Calculated properties

When Y2Te2S (Pnma) is calculated with r2SCAN+rVV10, the calculated least direct gap is 0.16 eV. We ran DFT-r2SCAN on SrGa2GeN4 (Cc) and found that its calculated least direct gap is 1.99 eV.